LAK on r2SCAN geometries gives a Zn atom (bonded to 4 O; 2.66 Å from the defect) at interstitial H (charge -1; as a hydroxyl; nearest metals Zn at 2.7 Å, Ga at 2.7 Å, Ga at 2.9 Å, In at 2.9 Å and Ga at 3.2 Å) in amorphous multicomponent oxide with In, Ga and Zn cations in a mole ratio of 1:3:2 (remark: such values missed their lab check; a learned potential made the glass; metals trap two of the electrons, and in HSE06 such forms are almost never as stable as charge +1) a quadrupole coupling C_Q of ⁶⁷Zn of -15.8 MHz. r²SCAN gives a germanium vacancy close to the Ge(001)/HfO2 interface (1.8 Å into the Ge from interface 1, the upper (001) face of Ge against HfO2, at a site bonded to 4 Ge) (remark: one site in one model; the defect moves or rebonds away from this site; includes a wider rearrangement of the stack; not converged with the cell's size; the same calculation in HSE06 missed its lab check) an effective correlation energy U (charge +2) of 0.89 eV and an effective correlation energy U (charge +1) of 0.73 eV. ωB97M-V/SMD//B3LYP-D4 gives HF attack on the Si–N bond of Si(SiH3)2(NH2)–NHSiH3 (SiRN cluster model) in water (3 further explicit waters, etchant at 1 mol/L, an alternative to the lowest path found, associative path) (remark: this method missed its lab check; rough, as a constrained structure stands in for a saddle; ωB97M-V's Si-N barriers are far below those from measured etch rates) a Gibbs energy barrier at 25 °C (largest rise from the reactants or any minimum reached first) of 80.1 kJ/mol. ωB97X-D3(BJ) predicts that the product-side complex in the gas-phase protolytic ligand exchange GaF3 + HBr → GaBrF2 + HF (singlet) has an entropy at 298 K and 1 bar relative to the separated reactants of -112.3 J/(mol K) and a total Hirshfeld charge on the first reactant's atoms of -0.10 e. harmonic transition-state theory on RPBE//rev-vdW-DF2 predicts that RuO(OH)(ads) → RuO(ads) + OH(ads) on mixed-terminated (Al/Ru) RuAl(110) has a log10 of the forward rate constant in s⁻¹ (200 °C) of 6.6, a log10 of the forward rate constant in s⁻¹ (300 °C) of 7.7, a log10 of the forward rate constant in s⁻¹ (400 °C) of 8.5 and a log10 of the backward rate constant in s⁻¹ (300 °C, per site at unit coverages) of 6.3. HSE gives substitutional Na in diamond (C) (charge -1, spin 1, about C2v symmetry, nucleus: Na with 12 C at 1.87 to 2.57 Å, part of the defect, 1.87 Å from the atom with the most spin) a quadrupole coupling eQVzz/h of ²³Na of -9.39 MHz, a field-gradient asymmetry η of 0.06, a net spin on the atom (in its Voronoi cell) of 0.102 electrons, a net s spin on the atom (in its PAW sphere) of -0.004 electrons and a net p spin on the atom (in its PAW sphere) of 0.084 electrons. r2SCAN+rVV10 on rescaled r2SCAN geometries gives chlorine trapped by the silicon vacancy in Mo3Si (Pm-3n) (remark: not checked against measurements) a log10 of the vacancies per host atom needed to trap half of the Cl (100 °C) of -87.9, a log10 of the vacancies per host atom needed to trap half of the Cl (400 °C) of -49.4 and a log10 of the vacancies per host atom needed to trap half of the Cl (800 °C) of -31.5. r2SCAN+rVV10 predicts that GaMe3 adsorbed on α-cristobalite SiO2(101) with 4.9 Si-H per nm² (coverage 0.61 per nm², intact) (remark: not checked against measurements) has an adsorption energy (negative if bound) of -0.47 eV. RPBE gives a single Sb adatom on TiN(111) with 1 ML of O occupying the sites of the next N layer (unreacted with the surface) (remark: the same calculation in r2SCAN+rVV10 missed its lab check; an idealized termination) a binding energy against the free atom (positive if bound) of 0.23 eV. r2SCAN+rVV10 gives monoclinic Hf0.5Zr0.5O2, space group P21/c, doped with yttrium (12.5% of cation sites) and containing 3.12% compensating oxygen vacancies (clamped to the polar phase's (001) plane at 0% biaxial strain, in its own lowest orientation, one quasi-random Hf14Zr14Y4O62 cell) a mean bond length of O of 2.137 Å. HSE gives hydrogen interstitial defect in amorphous In-Ga-Sn oxide of metal composition In:Ga:Sn = 1:1:1 (mean over sites) (remark: a learned potential made the glass; not checked against measurements; the RPA puts such levels lower in energy; some of its traps are shallow in r2SCAN, and may ionise in a larger cell) a transition level below conduction band (+1/-1) of -0.66 eV and a transition level below conduction band (+1/-1, after any downhill hop at each charge) of -0.67 eV. G0W0@ωB97X-D3(BJ)//ωB97X-D3(BJ) gives gaseous MnS (name: manganese monosulfide) (remark: not checked against measurements) a binding energy of occupied level 1 (counted from the highest, with levels of like energy grouped) of 8.1 eV, a binding energy of occupied level 2 (counted from the highest, with levels of like energy grouped) of 8.4 eV, a binding energy of occupied level 3 (counted from the highest, with levels of like energy grouped) of 9.3 eV, a binding energy of occupied level 4 (counted from the highest, with levels of like energy grouped) of 9.7 eV, a binding energy of occupied level 5 (counted from the highest, with levels of like energy grouped) of 12.4 eV and a binding energy of occupied level 6 (counted from the highest, with levels of like energy grouped) of 12.6 eV. r2SCAN+rVV10 gives the initially bare SrO-terminated tetragonal SrTiO3(001) surface with 2 Cl in place of each of 0.8 O per nm² (1.21 nm² cell) (remark: from a provisional projection) a mean ICOHP of the intact back bonds to O before the modification (surface Ti bonded to 1 Cl of the added atoms) of -4.44 eV and a mean ICOHP of the intact back bonds to O after the modification (surface Ti bonded to 1 Cl of the added atoms) of -5.23 eV. LAK on r2SCAN geometries predicts that an O atom (bonded to 1 In, 1 Ga and 2 Zn; 3.12 Å from the defect) at interstitial H (charge +1; as a hydroxyl; nearest metals Ga at 2.2 Å, Zn at 2.4 Å, Zn at 2.6 Å, Ga at 2.9 Å and In at 2.9 Å) in amorphous In-Ga-Zn oxide (In:Ga:Zn = 2:1:3) (remark: such values missed their lab check; a learned potential made the glass; the sign means little, as η is near 1) has a quadrupole coupling C_Q of ¹⁷O of 1.27 MHz. r²SCAN gives a Zn atom (bonded to 5 O; 2.71 Å from the defect) at interstitial H (charge -1; as H on metal; nearest metals Ga at 1.6 Å, Ga at 2.5 Å, Zn at 2.7 Å, Ga at 2.8 Å and Zn at 3.0 Å) in amorphous ternary oxide containing gallium and zinc in a mole ratio of 1 to 1 (remark: not checked against measurements; a learned potential made the glass; usually not the lowest form at this charge; includes a lasting rearrangement of the glass; without the cell's charged background, about 0.2 eV higher per unit of positive charge; with the core hole its sign may differ) an initial-state Zn 1s binding-energy shift (relative to its element's mean in the defect-free film) of -0.53 eV and an initial-state Zn 1s binding-energy shift (relative to the same atom without the defect) of -0.24 eV. r2SCAN+rVV10//rev-vdW-DF2 predicts that the reaction Co(acac)2(g) + 4 Zn(C2H5)2(g) → Co(s) + 4 Zn(g) + 2 CH3CCH(g) + 8 C2H4(g) + 4 CO(g) + 7 H2(g) (acac: acetylacetonate) (remark: this method missed its lab check, putting depositions too far uphill) has an electronic reaction energy of 21.27 eV, a reaction free energy with each gas at 1 bar (200 °C) of 6.13 eV, a reaction free energy with each gas at 1 bar (300 °C) of 3.43 eV and a reaction free energy with each gas at 1 bar (400 °C) of 0.74 eV. transition-state theory on rev-vdW-DF2//r2SCAN+rVV10 gives the reaction SiCl4(g) → SiCl3* + Cl* (dissociative adsorption; the two halves go to neighbouring atoms of two dimers in one row) at whichever two nearby dimer atoms give the lowest path (bare Ge and bare Ge) on adsorbate-free Ge(001)-(2×1) (2.56 nm² cell) (remark: r2SCAN+rVV10 missed its lab check on barriers; a lower path may exist) a log10 of the rate of crossing the barrier in s⁻¹ (from the gas at 1 Torr, per free site, 300 °C) of 0.9, a log10 of the rate of crossing the barrier in s⁻¹ (from the gas at 1 Torr, per free site, 400 °C) of 1.0, a log10 of the rate of crossing the barrier in s⁻¹ (from the gas at 1 Torr, per free site, 500 °C) of 1.1, a log10 of the rate constant of crossing the barrier in s⁻¹ (from the adsorbed state, 300 °C) of 8.7, a log10 of the rate constant of crossing the barrier in s⁻¹ (from the adsorbed state, 400 °C) of 9.2 and a log10 of the rate constant of crossing the barrier in s⁻¹ (from the adsorbed state, 500 °C) of 9.6. HSE06 on r2SCAN geometries predicts that an In atom (neighbours O at 2.08, 2.13, 2.17 and 2.20 Å; H at 1.86 Å; nearest metal In at 3.15 Å; 1.86 Å from the defect) at an O vacancy holding one H (charge +1; as H on metal; the missing O was bonded to 3 In; nearest metals In at 2.0 Å, In at 2.0 Å, In at 2.2 Å, Zn at 3.3 Å and In at 3.6 Å) in amorphous ternary oxide containing indium and zinc in a mole ratio of 5 to 1 (remark: such values missed their lab check, which had only other elements; a learned potential made the glass) has a quadrupole coupling C_Q of ¹¹⁵In of 160 MHz and a field-gradient asymmetry η of 0.60. DD-PBE0 on HSE06 geometries predicts that Mn on Al's site in wurtzite AlN (P63mc) (charge +1, spin 3/2, about Cs symmetry, nucleus: Mn with 4 N at 1.87 to 1.90 Å, part of the defect and with the most spin) (remark: transition-metal guests' couplings missed their lab check; the orbital term is left out, and may be large) has an isotropic ⁵⁵Mn hyperfine coupling a of -90.8 MHz and an axial ⁵⁵Mn hyperfine coupling b (A∥ = a + 2b) of -25.8 MHz. DD-r2SCAN gives Tc on Ge's site in rutile GeO2 (P42/mnm) (net spin 1 μB at charge +2 and 2 μB at charge +1) (remark: such values missed their lab check) a vertical emission energy if radiative (electron capture at charge +2) of 3.30 eV, a vertical photoionization energy (electron release from charge +1) of 4.97 eV and a vertical photoionization energy (hole release from charge +2) of 1.70 eV. LAK on r2SCAN geometries gives V-substituted SiGe (F-43m, Ge-site dopant fraction 6.25%, dopant concentration 1.5×10²¹ cm⁻³) (ordered alloy, periodic array of neutral dopants, at the undoped r2SCAN lattice, no spin-orbit coupling) (remark: not checked against measurements; one dopant per cell can't show mixed charge states) a number of free holes per dopant of 1. G0W0@ωB97X-D3(BJ)//ωB97X-D3(BJ) predicts that gaseous Si(SiMe3)F2 (name: difluoro(trimethylsilyl)silicon) (remark: not checked against measurements) has a binding energy of occupied level 7 (counted from the highest, with levels of like energy grouped) of 14.3 eV, a binding energy of occupied level 8 (counted from the highest, with levels of like energy grouped) of 14.8 eV, a binding energy of occupied level 9 (counted from the highest, with levels of like energy grouped) of 14.8 eV, a binding energy of occupied level 10 (counted from the highest, with levels of like energy grouped) of 14.8 eV, a binding energy of occupied level 11 (counted from the highest, with levels of like energy grouped) of 14.9 eV and a binding energy of occupied level 12 (counted from the highest, with levels of like energy grouped) of 15.0 eV. binary-encounter-Bethe (BEB) theory on G0W0 levels//ωB97X-D3(BJ) gives gaseous Ba(OH) (name: hydroxobarium) (remark: not checked against measurements; too low, as an outer core shell is left out) an electron-impact ionization rate coefficient (Maxwellian electrons, kT = 2 eV) of 8e-15 m³/s, an electron-impact ionization rate coefficient (Maxwellian electrons, kT = 3 eV) of 2.2e-14 m³/s, an electron-impact ionization rate coefficient (Maxwellian electrons, kT = 5 eV) of 5.7e-14 m³/s and an electron-impact ionization rate coefficient (Maxwellian electrons, kT = 10 eV) of 1.3e-13 m³/s. PBEsol on HSE06 geometries predicts that the complex formed by F at the O position and N at the O position in HfO2 (Pca21) (charge -1, spin 1/2, on the O site with 3 Hf at a mean 2.10 Å and the O site with 4 Hf at a mean 2.18 Å, about C1 symmetry, nucleus: Hf with 6 O at 2.07 to 2.42 Å and 1 F at 2.15 Å, with the most spin) (remark: this charge is never the stable one; the electron may be partly the host's own) has a net spin on the atom (in its Voronoi cell) of 0.227 electrons.